Computed values

cubic Laves phase PrMg2 (110) on an orthorhombic K2Se3 (100) substrate / r2SCAN+rVV10 with HSE06 band edges (remark: this method failed a lab check: a barrier's change between two metals on one substrate; 4f levels left out) / n-type barrier height: 0.99 eV / p-type barrier height: 0.50 eV
hexagonal TaB2 (10-12) on a K2NiF4-type Ba2ZrS4 (001) substrate / r2SCAN+rVV10 with HSE06 band edges (remark: this method failed a lab check: a barrier's change between two metals on one substrate) / n-type barrier height: -0.79 eV / p-type barrier height: 2.15 eV
orthorhombic AuSn4 (110) on monoclinic Nb2Se3 (10-1) / r2SCAN+rVV10 / work per unit area to separate the interface into two free surfaces: 0.58 J m-2 / minimum interfacial distance: 2.84 angstrom / contact potential Vc: -0.49 eV
C49 HfGe2 (010) on cubic ZrO2 (110) / r2SCAN+rVV10 (remark: this method failed a lab check: work of separation) / work per unit area to separate the interface into two free surfaces: 1.62 J m-2
monoclinic NbSb2 (001) on a monoclinic Cu2GeS3 (010) substrate / r2SCAN+rVV10 with HSE06 band edges (remark: this method failed a lab check: a barrier's change between two metals on one substrate) / n-type barrier height: 0.31 eV / p-type barrier height: 0.92 eV
hexagonal Cr2AlC (0001) on tetragonal Cu2ZnGeSe4 (103) / r2SCAN+rVV10 / minimum interfacial distance: 2.34 angstrom / potential step due to the interface dipole: -0.20 eV
In (101)–PdCoO2 (01−11) interface / r2SCAN+rVV10 (remark: this method failed its lab check) / reversible work per unit area to separate the interface into two free surfaces: 2.09 J m-2 / metal–substrate work of adhesion Wa (not exceeding 2σ_metal): 1.03 J m-2 / angle of contact: 0 °
GaAs on Ge(110) with P incorporated on Ge sites at the interface, 1.46×10¹⁴ per cm² / HSE / relative energy E_rel on an interior Ge lattice site (main interface site taken as zero): 0.13 eV / site energy when replacing a host atom in the second germanium atomic layer, with the main interface site taken as zero: 0.14 eV / relative energy when substituting for Ge in the first Ge atomic layer (main interface site = 0): 0.00 eV